DFT results

a Ga vacancy with added 3 H near the interface of Al2O3 on GaN(0001), 0.8 Å into the GaN from interface 1, the Ga face, (0001), of GaN against Al2O3 | r²SCAN (remark: one site in one model; includes a wider rearrangement of the stack; not checked against measurements) | binding energy (positive if bound) relative to 3 separate atoms of interstitial H 5.1 Å into the GaN (Fermi level at the CBM of GaN) 9.26 eV